Calculated properties

Task: estimate the TPSS result for SiC (P6_3/mmc) (remark: doubtful: it includes the strain energy of another functional's geometry).
Answer: energy difference ΔE with respect to the R3m phase 750.8 meV per atom